Relaxed structures from a DFT study of the reaction O-Sb(NMe2)2* + H2S → O-Sb(NMe2)(SH)* + HNMe2 (co-reactant's ligand exchange; following O-H* + Sb(NMe2)3 → O-Sb(NMe2)2* + HNMe2; the grafted Sb is bonded to one O of the surface) on α-cristobalite SiO2(101) with 4.9 single silanols per nm²

They can include metastable forms and reference structures, such as a clean host or a free molecule. Learned potentials proposed many of the starting structures, and made any amorphous part.

A slab (C4H29N2O64SSbSi32), relaxed in r2SCAN+rVV10 with the first 40 atoms held:
133
Lattice="12.8567 0 0 -2.0524 12.6918 0 0 0 27.5" pbc="T T F"
H 7.08 2.814 6
H 3.353 5.987 6
H -0.375 9.16 6
H 8.755 12.333 6
H 1.73 0.184 6.474
H 10.859 3.357 6.474
H 7.132 6.53 6.474
H 3.405 9.703 6.474
O 5.86 1.102 7.332
O 2.133 4.275 7.332
O 11.262 7.448 7.332
O 7.535 10.621 7.332
Si 6.589 2.542 7.355
Si 2.862 5.715 7.355
Si -0.866 8.888 7.355
Si 8.264 12.061 7.355
Si 2.254 0.294 7.843
O 9.266 0.518 7.774
Si 11.383 3.467 7.843
O 5.539 3.691 7.774
Si 7.656 6.64 7.843
O 1.812 6.864 7.774
Si 3.929 9.813 7.843
O 10.942 10.037 7.774
O 0 2.816 7.898
O 9.129 5.989 7.898
O 5.402 9.162 7.898
O 1.675 12.335 7.898
Si 5.232 0.017 8.345
O 2.383 1.84 8.29
Si 1.505 3.19 8.345
O 11.512 5.013 8.29
Si 10.634 6.363 8.345
O 7.785 8.186 8.29
Si 6.907 9.536 8.345
O 4.058 11.358 8.29
O 7.806 2.577 8.414
O 4.078 5.75 8.414
O 0.351 8.923 8.414
O 9.48 12.096 8.414
Si 10.78 11.24 8.845
Si 9.108 1.72 8.855
O 10.408 2.677 8.864
Si 5.374 4.891 8.865
O 6.681 5.844 8.865
Si 1.645 8.066 8.851
O 2.956 9.011 8.866
O -0.774 12.193 8.865
O 5.248 0.653 9.833
O 1.532 3.862 9.803
O 10.662 6.998 9.826
O 6.964 10.127 9.843
O 1.384 7.517 10.347
O 10.571 10.659 10.335
O 8.946 1.154 10.362
O 5.176 4.35 10.379
O 0.142 2.13 11.194
Si 0.891 3.567 11.245
O 9.225 5.303 11.227
O 1.819 11.602 11.2
Si 4.62 0.348 11.291
Si 10.006 6.722 11.267
O 5.511 8.459 11.288
Si 6.313 9.866 11.29
O -0.162 4.736 11.61
O 8.98 7.917 11.623
O 5.302 11.085 11.595
O 3.588 1.517 11.705
Si -1.755 10.854 11.849
Si 9.437 1.35 11.894
Si 5.638 4.5 11.929
Si 1.91 7.659 11.869
O 3.381 7.013 11.966
O -0.292 10.205 12.03
O 10.922 0.771 12.14
O 7.132 3.92 12.124
O -1.626 12.412 12.246
O 9.504 2.909 12.308
O 2.073 3.601 12.334
O 2.055 9.202 12.343
O 5.811 0.338 12.392
Si 12.481 1.117 12.356
Si 8.674 4.292 12.376
O 5.718 6.049 12.399
O 11.166 6.735 12.392
Si 4.885 7.429 12.381
O 7.463 9.879 12.432
Si 1.244 10.609 12.352
Si 5.098 12.203 12.746
O 8.413 0.519 12.834
Si 3.326 2.685 12.807
Si -0.38 5.86 12.754
O 0.895 6.854 12.842
Si 8.817 9.052 12.765
O 10.058 10.084 12.816
O 4.637 3.643 12.87
O 1.431 11.394 13.739
O -0.109 1.819 13.804
O 8.867 5.016 13.827
O 4.973 8.097 13.863
H 4.728 9.028 13.936
H 0.83 1.882 14.061
O 2.82 2.094 14.216
H 9.772 5.027 14.168
O -0.722 5.14 14.175
O 8.71 8.362 14.236
O 4.841 11.456 14.168
H -0.408 4.235 14.288
H 8.498 7.421 14.257
H 3.228 1.347 14.783
H 5.585 11.235 14.762
H 5.665 0.785 14.894
H -1.78 11.018 14.982
H -0.77 12.46 15.129
H 7.568 9.447 15.545
Sb 1.819 11.049 15.642
C -1.158 11.599 15.674
C 5.227 1.013 15.862
N 3.879 0.43 15.956
H 5.147 2.101 15.951
H -1.076 8.935 16.07
N -0.075 10.798 16.208
H 5.839 9.188 16.368
S 6.776 10.151 16.386
H -1.81 11.967 16.478
H 5.905 0.658 16.649
C -0.507 9.541 16.789
H 0.351 8.953 17.122
C 3.258 0.847 17.218
H 3.138 1.935 17.204
H 2.277 0.391 17.332
H -1.151 9.716 17.659
H 3.867 0.588 18.094

A slab (C4H29N2O64SSbSi32), relaxed in r2SCAN+rVV10 with the first 40 atoms held:
133
Lattice="12.8567 0 0 -2.0524 12.6918 0 0 0 27.5" pbc="T T F"
H 7.08 2.814 6
H 3.353 5.987 6
H -0.375 9.16 6
H 8.755 12.333 6
H 1.73 0.184 6.474
H 10.859 3.357 6.474
H 7.132 6.53 6.474
H 3.405 9.703 6.474
O 5.86 1.102 7.332
O 2.133 4.275 7.332
O 11.262 7.448 7.332
O 7.535 10.621 7.332
Si 6.589 2.542 7.355
Si 2.862 5.715 7.355
Si -0.866 8.888 7.355
Si 8.264 12.061 7.355
Si 2.254 0.294 7.843
O 9.266 0.518 7.774
Si 11.383 3.467 7.843
O 5.539 3.691 7.774
Si 7.656 6.64 7.843
O 1.812 6.864 7.774
Si 3.929 9.813 7.843
O 10.942 10.037 7.774
O 0 2.816 7.898
O 9.129 5.989 7.898
O 5.402 9.162 7.898
O 1.675 12.335 7.898
Si 5.232 0.017 8.345
O 2.383 1.84 8.29
Si 1.505 3.19 8.345
O 11.512 5.013 8.29
Si 10.634 6.363 8.345
O 7.785 8.186 8.29
Si 6.907 9.536 8.345
O 4.058 11.358 8.29
O 7.806 2.577 8.414
O 4.078 5.75 8.414
O 0.351 8.923 8.414
O 9.48 12.096 8.414
Si 10.779 11.239 8.846
Si 9.107 1.72 8.856
O 10.408 2.676 8.864
Si 5.375 4.893 8.867
O 6.683 5.842 8.864
Si 1.644 8.065 8.85
O 2.956 9.011 8.866
O -0.775 12.192 8.865
O 5.245 0.655 9.832
O 1.53 3.855 9.807
O 10.673 6.993 9.826
O 6.977 10.13 9.841
O 1.376 7.51 10.343
O 10.561 10.659 10.335
O 8.937 1.157 10.364
O 5.177 4.379 10.394
O 0.129 2.125 11.197
Si 0.884 3.559 11.246
O 9.235 5.289 11.222
O 5.523 8.42 11.222
O 1.802 11.612 11.195
Si 4.62 0.348 11.291
Si 10.011 6.712 11.261
Si 6.312 9.836 11.275
O -0.167 4.732 11.608
O 8.981 7.905 11.605
O 5.285 11.043 11.579
O 3.598 1.525 11.713
Si 9.411 1.339 11.905
Si 5.627 4.524 11.949
Si 1.897 7.665 11.864
Si 11.081 10.85 11.853
O 3.373 7.027 11.961
O -0.31 10.21 12.033
O 10.901 0.773 12.15
O 7.123 3.955 12.151
O 9.471 2.896 12.332
O 2.062 3.592 12.339
O 2.032 9.209 12.325
Si 1.226 10.616 12.345
O -1.653 12.408 12.257
O 5.817 0.324 12.383
Si 12.461 1.117 12.361
Si 8.674 4.296 12.383
O 5.698 6.07 12.45
O 11.163 6.73 12.396
Si 4.874 7.456 12.357
O 7.446 9.841 12.433
Si 5.089 12.157 12.735
O 8.387 0.494 12.83
Si 3.323 2.687 12.815
Si -0.381 5.855 12.753
O 0.892 6.85 12.84
Si 8.806 9.026 12.761
O 10.039 10.069 12.816
O 4.625 3.66 12.88
O 4.883 8.334 13.728
O 1.42 11.398 13.734
O -0.125 1.826 13.805
O 8.9 5.039 13.825
H 0.815 1.882 14.062
H 4.843 10.413 14.057
O 2.823 2.096 14.226
H 9.806 5.003 14.164
O -0.725 5.132 14.173
H 8.681 7.32 14.184
O 8.688 8.287 14.209
O 4.901 11.377 14.157
H -0.407 4.228 14.286
H 5.299 8.077 14.566
H 5.642 0.757 14.797
H 3.234 1.351 14.793
H -1.724 11.178 14.94
H -0.738 12.601 15.295
Sb 1.811 11.046 15.636
C -1.145 11.684 15.722
C 5.265 0.982 15.791
H 7.411 8.767 15.801
H 5.21 2.07 15.893
H -1.08 8.997 15.88
N 3.912 0.424 15.951
H 6.034 10.093 16.106
N -0.082 10.839 16.234
H 5.978 0.606 16.535
H -1.84 11.958 16.526
S 6.305 8.861 16.571
C -0.55 9.537 16.677
H 0.286 8.917 17.009
C 3.361 0.846 17.244
H 3.241 1.934 17.235
H 2.389 0.389 17.415
H -1.241 9.647 17.521
H 4.02 0.589 18.085

A slab (C4H29N2O64SSbSi32), relaxed in r2SCAN+rVV10 with the first 40 atoms held:
133
Lattice="12.8567 0 0 -2.0524 12.6918 0 0 0 27.5" pbc="T T F"
H 7.08 2.814 6
H 3.353 5.987 6
H -0.375 9.16 6
H 8.755 12.333 6
H 1.73 0.184 6.474
H 10.859 3.357 6.474
H 7.132 6.53 6.474
H 3.405 9.703 6.474
O 5.86 1.102 7.332
O 2.133 4.275 7.332
O 11.262 7.448 7.332
O 7.535 10.621 7.332
Si 6.589 2.542 7.355
Si 2.862 5.715 7.355
Si -0.866 8.888 7.355
Si 8.264 12.061 7.355
Si 2.254 0.294 7.843
O 9.266 0.518 7.774
Si 11.383 3.467 7.843
O 5.539 3.691 7.774
Si 7.656 6.64 7.843
O 1.812 6.864 7.774
Si 3.929 9.813 7.843
O 10.942 10.037 7.774
O 0 2.816 7.898
O 9.129 5.989 7.898
O 5.402 9.162 7.898
O 1.675 12.335 7.898
Si 5.232 0.017 8.345
O 2.383 1.84 8.29
Si 1.505 3.19 8.345
O 11.512 5.013 8.29
Si 10.634 6.363 8.345
O 7.785 8.186 8.29
Si 6.907 9.536 8.345
O 4.058 11.358 8.29
O 7.806 2.577 8.414
O 4.078 5.75 8.414
O 0.351 8.923 8.414
O 9.48 12.096 8.414
Si 10.779 11.239 8.845
Si 9.108 1.72 8.855
O 10.408 2.676 8.864
Si 5.375 4.893 8.866
O 6.683 5.843 8.864
Si 1.644 8.065 8.851
O 2.956 9.011 8.866
O -0.774 12.193 8.865
O 5.246 0.653 9.833
O 1.53 3.857 9.806
O 10.669 6.993 9.827
O 6.973 10.13 9.842
O 1.381 7.512 10.345
O 10.561 10.661 10.334
O 8.939 1.153 10.362
O 5.178 4.37 10.389
O 0.125 2.132 11.198
Si 0.881 3.565 11.244
O 9.228 5.295 11.229
O 5.53 8.421 11.237
O 1.799 11.616 11.201
Si 4.617 0.352 11.292
Si 10.006 6.717 11.264
Si 6.31 9.84 11.279
O -0.168 4.739 11.604
O 8.98 7.914 11.608
O 5.28 11.045 11.583
O 3.595 1.53 11.706
Si 9.415 1.339 11.901
Si 5.631 4.517 11.943
Si 1.9 7.669 11.867
Si 11.08 10.855 11.852
O 3.376 7.034 11.971
O -0.312 10.211 12.034
O 7.124 3.941 12.146
O 10.903 0.77 12.151
O 9.48 2.898 12.321
O 2.061 3.598 12.337
O 2.033 9.213 12.33
Si 1.223 10.617 12.348
O -1.646 12.414 12.252
O 5.813 0.329 12.387
Si 12.462 1.119 12.36
Si 8.673 4.293 12.383
O 5.709 6.064 12.432
O 11.16 6.733 12.397
Si 4.879 7.449 12.366
O 7.443 9.849 12.438
Si 5.088 12.165 12.734
O 8.388 0.499 12.827
Si 3.321 2.692 12.81
Si -0.383 5.86 12.752
O 0.89 6.854 12.84
Si 8.807 9.033 12.766
O 10.035 10.082 12.814
O 4.625 3.661 12.877
O 1.413 11.397 13.739
O -0.123 1.824 13.807
O 8.892 5.021 13.832
O 4.86 8.272 13.771
H 0.817 1.884 14.062
H 4.816 10.437 14.084
O 2.821 2.096 14.218
H 9.8 5.005 14.165
O -0.723 5.133 14.171
H 8.651 7.356 14.229
O 8.687 8.32 14.22
O 4.91 11.398 14.165
H -0.405 4.229 14.281
H 5.519 8.16 14.475
H 3.236 1.348 14.78
H 5.68 0.745 14.865
H 11.021 11.003 15.047
H -0.787 12.425 15.066
H 6.896 10.092 15.535
Sb 1.806 11.047 15.636
C -1.172 11.608 15.677
C 5.253 0.99 15.833
N 3.897 0.431 15.941
H 5.192 2.081 15.91
N -0.085 10.81 16.208
H -1.143 8.979 16.252
S 6.629 9.066 16.359
H -1.779 12.037 16.485
H 5.929 0.631 16.62
H 5.538 9.682 16.848
C -0.512 9.607 16.894
C 3.287 0.86 17.203
H 3.187 1.95 17.189
H 0.35 9.013 17.207
H 2.298 0.423 17.32
H -1.092 9.854 17.792
H 3.894 0.592 18.079

A slab (C4H29N2O64SSbSi32), relaxed in r2SCAN+rVV10 with the first 40 atoms held:
133
Lattice="12.8567 0 0 -2.0524 12.6918 0 0 0 27.5" pbc="T T F"
H 7.08 2.814 6
H 3.353 5.987 6
H -0.375 9.16 6
H 8.755 12.333 6
H 1.73 0.184 6.474
H 10.859 3.357 6.474
H 7.132 6.53 6.474
H 3.405 9.703 6.474
O 5.86 1.102 7.332
O 2.133 4.275 7.332
O 11.262 7.448 7.332
O 7.535 10.621 7.332
Si 6.589 2.542 7.355
Si 2.862 5.715 7.355
Si -0.866 8.888 7.355
Si 8.264 12.061 7.355
Si 2.254 0.294 7.843
O 9.266 0.518 7.774
Si 11.383 3.467 7.843
O 5.539 3.691 7.774
Si 7.656 6.64 7.843
O 1.812 6.864 7.774
Si 3.929 9.813 7.843
O 10.942 10.037 7.774
O 0 2.816 7.898
O 9.129 5.989 7.898
O 5.402 9.162 7.898
O 1.675 12.335 7.898
Si 5.232 0.017 8.345
O 2.383 1.84 8.29
Si 1.505 3.19 8.345
O 11.512 5.013 8.29
Si 10.634 6.363 8.345
O 7.785 8.186 8.29
Si 6.907 9.536 8.345
O 4.058 11.358 8.29
O 7.806 2.577 8.414
O 4.078 5.75 8.414
O 0.351 8.923 8.414
O 9.48 12.096 8.414
Si 10.777 11.237 8.847
Si 9.107 1.719 8.853
O 10.407 2.677 8.864
Si 5.377 4.891 8.859
O 6.68 5.847 8.865
Si 1.652 8.068 8.853
O 2.956 9.02 8.863
O -0.776 12.191 8.865
O 5.247 0.665 9.826
O 1.488 3.845 9.817
O 10.659 7.007 9.82
O 6.954 10.166 9.825
O 10.555 10.634 10.328
O 8.935 1.141 10.352
O 5.189 4.331 10.367
O 1.471 7.518 10.364
O 9.21 5.326 11.229
O 5.503 8.482 11.231
O 1.746 11.678 11.193
Si 4.592 0.398 11.279
O 0.098 2.184 11.298
Si 0.861 3.613 11.283
Si 9.984 6.749 11.255
Si 6.28 9.906 11.258
O 8.951 7.946 11.586
O 5.251 11.104 11.573
O 3.584 1.596 11.667
O -0.153 4.817 11.653
Si 11.065 10.84 11.848
Si 9.413 1.343 11.888
Si 5.662 4.514 11.909
Si 1.939 7.737 11.898
O -0.321 10.208 12.042
O 10.884 0.738 12.146
O 7.144 3.924 12.142
O 3.407 7.117 12.161
O -1.662 12.405 12.207
O 9.514 2.908 12.271
O 2.072 3.66 12.347
O 5.764 6.078 12.313
O 2.06 9.294 12.31
Si 1.201 10.669 12.344
O 5.772 0.38 12.39
Si 12.437 1.1 12.395
Si 8.694 4.291 12.374
O 11.135 6.786 12.386
Si 4.961 7.473 12.383
O 7.428 9.933 12.399
Si 8.751 9.066 12.74
Si 5.051 12.22 12.73
O 8.354 0.55 12.819
Si 3.332 2.74 12.79
Si -0.388 5.96 12.782
O 10.027 10.057 12.821
O 4.637 3.71 12.868
O 0.891 6.955 12.851
O 1.376 11.449 13.737
O 8.93 4.988 13.832
O 5.183 8.196 13.834
O -0.186 1.681 13.891
H 0.736 1.868 14.127
O 2.876 2.136 14.211
H 9.825 4.911 14.191
O -0.736 5.338 14.235
H 6.088 8.16 14.175
O 8.426 8.336 14.162
H 4.983 10.52 14.174
O 4.829 11.473 14.162
H 8.762 7.44 14.277
H 3.32 1.377 14.797
H 0.009 5.059 14.799
H 2.575 5.62 14.802
H 5.79 0.873 14.91
H -0.786 12.348 15.049
H -1.722 10.852 15.099
H 2.386 3.752 15.298
Sb 1.902 11.134 15.606
C -1.104 11.532 15.699
N 3.954 0.537 15.895
C 5.313 1.106 15.858
H 5.239 2.195 15.942
S 2.069 4.95 15.852
N 0.043 10.845 16.26
H -0.881 8.951 16.47
H -1.74 11.949 16.491
H 5.95 0.742 16.673
C -0.29 9.676 17.047
C 3.288 0.956 17.134
H 2.275 0.562 17.177
H 3.242 2.05 17.152
H 0.616 9.17 17.392
H -0.874 9.953 17.934
H 3.827 0.633 18.034

A slab (C4H27N2O64SbSi32), relaxed in r2SCAN+rVV10 with the first 40 atoms held:
130
Lattice="12.8567 0 0 -2.0524 12.6918 0 0 0 27.5" pbc="T T F"
H 7.08 2.814 6
H 3.353 5.987 6
H -0.375 9.16 6
H 8.755 12.333 6
H 1.73 0.184 6.474
H 10.859 3.357 6.474
H 7.132 6.53 6.474
H 3.405 9.703 6.474
O 5.86 1.102 7.332
O 2.133 4.275 7.332
O 11.262 7.448 7.332
O 7.535 10.621 7.332
Si 6.589 2.542 7.355
Si 2.862 5.715 7.355
Si -0.866 8.888 7.355
Si 8.264 12.061 7.355
Si 2.254 0.294 7.843
O 9.266 0.518 7.774
Si 11.383 3.467 7.843
O 5.539 3.691 7.774
Si 7.656 6.64 7.843
O 1.812 6.864 7.774
Si 3.929 9.813 7.843
O 10.942 10.037 7.774
O 0 2.816 7.898
O 9.129 5.989 7.898
O 5.402 9.162 7.898
O 1.675 12.335 7.898
Si 5.232 0.017 8.345
O 2.383 1.84 8.29
Si 1.505 3.19 8.345
O 11.512 5.013 8.29
Si 10.634 6.363 8.345
O 7.785 8.186 8.29
Si 6.907 9.536 8.345
O 4.058 11.358 8.29
O 7.806 2.577 8.414
O 4.078 5.75 8.414
O 0.351 8.923 8.414
O 9.48 12.096 8.414
Si 10.777 11.238 8.85
Si 9.108 1.72 8.854
O 10.407 2.678 8.864
Si 5.375 4.89 8.861
O 6.68 5.845 8.864
Si 1.65 8.066 8.856
O 2.956 9.018 8.864
O -0.775 12.191 8.865
O 5.235 0.661 9.829
O 1.521 3.857 9.805
O 10.659 6.998 9.826
O 6.95 10.162 9.827
O 10.551 10.663 10.341
O 8.943 1.15 10.358
O 5.178 4.333 10.369
O 1.451 7.52 10.366
O 0.097 2.162 11.22
Si 0.86 3.594 11.244
O 9.185 5.334 11.23
O 5.488 8.479 11.229
O 1.75 11.665 11.208
Si 4.583 0.395 11.284
Si 9.979 6.747 11.26
Si 6.269 9.9 11.257
O -0.18 4.786 11.577
O 8.962 7.956 11.591
O 5.245 11.105 11.57
O 3.571 1.59 11.675
Si 9.403 1.361 11.898
Si 5.63 4.515 11.917
Si 1.906 7.716 11.909
Si 11.05 10.864 11.867
O 3.384 7.116 12.15
O -0.339 10.232 12.063
O 10.883 0.786 12.178
O 7.115 3.929 12.155
O 9.487 2.927 12.287
O 2.035 3.644 12.341
O 5.736 6.079 12.322
O 2.012 9.269 12.341
O -1.679 12.425 12.254
O 5.773 0.384 12.386
Si 12.443 1.138 12.379
Si 8.661 4.308 12.379
O 11.127 6.76 12.4
Si 4.932 7.475 12.382
O 7.414 9.926 12.401
Si 1.191 10.667 12.364
Si -0.403 5.893 12.738
Si 8.744 9.071 12.746
Si 5.047 12.219 12.729
O 8.352 0.549 12.82
Si 3.299 2.735 12.8
O 0.859 6.901 12.841
O 10.007 10.078 12.832
O 4.604 3.705 12.87
O 1.381 11.454 13.749
O -0.125 1.833 13.826
O 8.895 5.018 13.833
O 5.153 8.211 13.828
H 0.819 1.897 14.069
O -0.742 5.144 14.147
O 2.806 2.121 14.201
H 9.805 4.974 14.161
H 8.715 7.414 14.248
H 6.056 8.177 14.171
O 8.432 8.333 14.166
H 4.954 10.512 14.161
O 4.829 11.47 14.159
H -0.404 4.247 14.256
H 5.705 0.888 14.817
H 3.253 1.393 14.784
H -1.777 10.986 15.103
H -0.771 12.438 15.059
Sb 1.866 11.138 15.631
C -1.126 11.634 15.705
C 5.288 1.113 15.795
N 3.941 0.532 15.913
H 5.212 2.201 15.886
N -0.01 10.893 16.256
H -1.015 9.042 16.456
H -1.74 12.076 16.501
H 5.981 0.753 16.566
C -0.39 9.735 17.037
C 3.334 0.962 17.176
H 3.222 2.051 17.157
H 2.35 0.514 17.3
H 0.495 9.189 17.372
H -0.959 10.029 17.928
H 3.949 0.704 18.05

A slab (C2H22NO64SSbSi32), relaxed in r2SCAN+rVV10 with the first 40 atoms held:
123
Lattice="12.8567 0 0 -2.0524 12.6918 0 0 0 27.5" pbc="T T F"
H 7.08 2.814 6
H 3.353 5.987 6
H -0.375 9.16 6
H 8.755 12.333 6
H 1.73 0.184 6.474
H 10.859 3.357 6.474
H 7.132 6.53 6.474
H 3.405 9.703 6.474
O 5.86 1.102 7.332
O 2.133 4.275 7.332
O 11.262 7.448 7.332
O 7.535 10.621 7.332
Si 6.589 2.542 7.355
Si 2.862 5.715 7.355
Si -0.866 8.888 7.355
Si 8.264 12.061 7.355
Si 2.254 0.294 7.843
O 9.266 0.518 7.774
Si 11.383 3.467 7.843
O 5.539 3.691 7.774
Si 7.656 6.64 7.843
O 1.812 6.864 7.774
Si 3.929 9.813 7.843
O 10.942 10.037 7.774
O 0 2.816 7.898
O 9.129 5.989 7.898
O 5.402 9.162 7.898
O 1.675 12.335 7.898
Si 5.232 0.017 8.345
O 2.383 1.84 8.29
Si 1.505 3.19 8.345
O 11.512 5.013 8.29
Si 10.634 6.363 8.345
O 7.785 8.186 8.29
Si 6.907 9.536 8.345
O 4.058 11.358 8.29
O 7.806 2.577 8.414
O 4.078 5.75 8.414
O 0.351 8.923 8.414
O 9.48 12.096 8.414
Si 10.775 11.238 8.848
Si 9.108 1.72 8.854
O 10.408 2.677 8.864
Si 5.378 4.892 8.855
O 6.681 5.847 8.864
Si 1.65 8.065 8.853
O 2.954 9.019 8.865
O -0.775 12.188 8.866
O 5.247 0.647 9.835
O 1.524 3.834 9.82
O 10.67 7.005 9.823
O 6.941 10.171 9.826
O 10.522 10.657 10.332
O 8.939 1.153 10.358
O 5.188 4.333 10.361
O 1.456 7.493 10.353
O 0.117 2.131 11.242
O 9.228 5.314 11.216
O 5.493 8.491 11.229
O 1.752 11.67 11.234
Si 4.599 0.389 11.293
Si 0.873 3.564 11.266
Si 10 6.737 11.258
Si 6.279 9.908 11.266
O -0.164 4.755 11.614
O 8.967 7.929 11.598
O 5.259 11.108 11.612
O 3.595 1.599 11.666
Si 11.053 10.827 11.849
Si 9.416 1.353 11.894
Si 5.67 4.528 11.897
Si 1.93 7.692 11.889
O -0.335 10.18 11.977
O 7.149 3.926 12.124
O 3.408 7.092 12.123
O 10.891 0.751 12.15
O 9.521 2.916 12.29
O 5.781 6.09 12.299
O 2.033 9.249 12.299
Si 1.178 10.628 12.34
O -1.664 12.384 12.258
O 5.773 0.385 12.409
Si 12.449 1.092 12.38
O 2.043 3.607 12.376
Si 8.694 4.297 12.368
O 11.155 6.757 12.392
Si 4.951 7.471 12.372
O 7.437 9.918 12.397
Si -0.383 5.89 12.749
O 8.361 0.562 12.828
Si 3.353 2.747 12.786
O 0.89 6.885 12.835
Si 8.754 9.048 12.75
O 10.031 10.04 12.833
Si 5.054 12.235 12.758
O 4.638 3.732 12.852
O -0.151 1.763 13.844
O 8.911 5.018 13.818
O 5.154 8.192 13.827
O 1.295 11.331 13.776
H 0.77 1.753 14.148
O 2.94 2.124 14.222
H 9.809 4.959 14.175
O -0.73 5.187 14.178
H 6.045 8.129 14.196
O 8.435 8.315 14.17
H 5.027 10.564 14.234
O 4.84 11.51 14.203
H 8.714 7.396 14.255
H -0.34 4.323 14.352
H 3.519 1.509 14.708
H -1.333 11.916 15.084
H -1.28 9.394 15.23
Sb 1.792 10.675 15.59
H 5.701 0.038 15.839
C -0.904 11.92 16.096
H 1.715 0.151 16.223
C -0.819 9.513 16.223
S 4.474 0.207 16.368
H -0.176 8.65 16.41
N -0.066 10.758 16.352
H -1.734 11.934 16.811
H 11.234 9.494 16.964

A slab (C2H22NO64SSbSi32), relaxed in r2SCAN+rVV10 with the first 40 atoms held:
123
Lattice="12.8567 0 0 -2.0524 12.6918 0 0 0 27.5" pbc="T T F"
H 7.08 2.814 6
H 3.353 5.987 6
H -0.375 9.16 6
H 8.755 12.333 6
H 1.73 0.184 6.474
H 10.859 3.357 6.474
H 7.132 6.53 6.474
H 3.405 9.703 6.474
O 5.86 1.102 7.332
O 2.133 4.275 7.332
O 11.262 7.448 7.332
O 7.535 10.621 7.332
Si 6.589 2.542 7.355
Si 2.862 5.715 7.355
Si -0.866 8.888 7.355
Si 8.264 12.061 7.355
Si 2.254 0.294 7.843
O 9.266 0.518 7.774
Si 11.383 3.467 7.843
O 5.539 3.691 7.774
Si 7.656 6.64 7.843
O 1.812 6.864 7.774
Si 3.929 9.813 7.843
O 10.942 10.037 7.774
O 0 2.816 7.898
O 9.129 5.989 7.898
O 5.402 9.162 7.898
O 1.675 12.335 7.898
Si 5.232 0.017 8.345
O 2.383 1.84 8.29
Si 1.505 3.19 8.345
O 11.512 5.013 8.29
Si 10.634 6.363 8.345
O 7.785 8.186 8.29
Si 6.907 9.536 8.345
O 4.058 11.358 8.29
O 7.806 2.577 8.414
O 4.078 5.75 8.414
O 0.351 8.923 8.414
O 9.48 12.096 8.414
Si 10.775 11.237 8.849
Si 9.108 1.72 8.854
O 10.408 2.677 8.863
Si 5.377 4.892 8.855
O 6.68 5.847 8.864
Si 1.65 8.065 8.853
O 2.953 9.02 8.864
O -0.775 12.188 8.866
O 5.246 0.649 9.834
O 1.522 3.837 9.819
O 10.669 7.006 9.822
O 6.938 10.172 9.825
O 10.524 10.662 10.336
O 8.942 1.152 10.358
O 5.186 4.329 10.36
O 1.461 7.489 10.352
O 0.116 2.135 11.245
O 9.217 5.322 11.215
O 5.484 8.499 11.232
O 1.746 11.678 11.233
Si 4.595 0.397 11.292
Si 0.869 3.57 11.263
Si 9.996 6.742 11.257
Si 6.273 9.914 11.266
O -0.168 4.76 11.609
O 8.966 7.938 11.594
O 5.258 11.119 11.609
O 3.592 1.607 11.662
Si 9.416 1.358 11.895
Si 5.667 4.527 11.895
Si 1.929 7.691 11.889
Si 11.051 10.833 11.856
O -0.337 10.188 11.984
O 7.145 3.923 12.125
O 3.407 7.094 12.137
O 10.89 0.757 12.158
O 9.52 2.923 12.285
O 5.781 6.092 12.287
O 2.033 9.252 12.29
Si 1.18 10.629 12.335
O -1.665 12.39 12.263
O 5.769 0.393 12.408
Si 12.448 1.099 12.386
O 2.041 3.618 12.371
Si 8.689 4.301 12.366
O 11.148 6.758 12.392
Si 4.952 7.472 12.375
O 7.431 9.925 12.396
Si -0.388 5.893 12.748
Si 8.749 9.054 12.748
O 8.358 0.569 12.829
Si 3.347 2.754 12.784
O 0.885 6.888 12.832
O 10.024 10.047 12.835
Si 5.05 12.244 12.757
O 4.633 3.736 12.853
O -0.15 1.772 13.848
O 8.906 5.021 13.817
O 5.17 8.182 13.832
O 1.321 11.334 13.771
H 0.776 1.794 14.139
O 2.918 2.13 14.214
H 9.804 4.965 14.172
O -0.733 5.184 14.174
H 6.07 8.127 14.182
O 8.417 8.317 14.163
H 5.068 10.584 14.245
O 4.828 11.517 14.2
H -0.349 4.316 14.341
H 8.711 7.402 14.253
H 3.487 1.52 14.721
H -0.694 12.142 14.972
Sb 1.854 10.636 15.536
H 10.865 11.168 15.667
H 5.666 0.125 15.9
C -0.996 11.584 15.859
N -0.054 10.512 16.119
S 4.407 0.22 16.365
H -1.076 12.281 16.706
H -1.368 9.241 17.137
C -0.387 9.708 17.279
H 0.344 8.908 17.415
H -0.427 10.297 18.207
